DFT results

At the AM05 level, Ge3Si2C (No. 8) (remark: doubtful: the cell's symmetry or starting geometry may have kept it from a lower structure) shows a N(E) within ~0.4 eV of EF of 0.103 states/eV per atom.
According to DFT-r2SCAN, ZrMoN2 (P3m1) (+1.12% shear strain between [0001] and [1-100]) has a N(E) within ~0.4 eV of EF of 0.407 states/eV per atom, a strain energy of 0.927 meV/atom and a shearing stress (τ) of 2.325 GPa.